Calculated properties

1. LuZnAl (Imma), on the lattice of LaZnAl: r2SCAN total EPC strength λ 0.513, electronic mean free path ℓ at 300 K 5.300 nm
2. AgGaO2 (I-42d), -1.2% uniaxial strain along [110]: HSE06 calculated minimum direct band gap 1.730 eV, strain energy per atom 0.506 meV per atom, uniaxial stress σ (positive in tension) -0.992 GPa [observed: unstrained AgGaO2 (β, Pna21): band gap = 2.1 eV]
3. ordered Ti$_{0.5}$Zr$_{0.5}$Zn (Fm$\bar{3}$m): MACE-MPA-0 (machine-learned potential) ΔE$_f$ -0.2 eV/atom
4. InB4P3As2 (I-4m2): HSE06 ΔE$_f$ -0.2 eV/atom
5. Ca2SrBr6 (P-62m): r2SCAN calculated minimum direct band gap 4.446 eV
6. Li5CdCu4 (Cmmm): r2SCAN volume per atom 14 A^3/atom
7. ordered Sr$_{0.5}$Ca$_{0.5}$O (P4/nmm), 2 + 2 superlattice: rigid-ion Morse (force field) incompressibility 92 GPa
8. Zr3GaN (Cmcm): LDA density of electronic states g(E) within roughly 0.4 eV on either side of the Fermi level 0.625 states/eV per atom
9. Ag$_4$TiTe$_4$ (I$\bar{4}$2m): TASK calculated band gap 1.3 eV
10. Hf$_4$GeC$_2$P (P$\bar{6}$m2): PET-OMAD-S (machine-learned potential) incompressibility 163 GPa
11. ordered Ge$_{0.25}$Si$_{0.75}$ (P$\bar{4}$m2), +1.5% biaxial strain in the (001) plane: rSCAN volume per atom 21 A^3/atom
12. Sc2S2Se (Immm): PBEsol ΔE$_f$ -1.9 eV/atom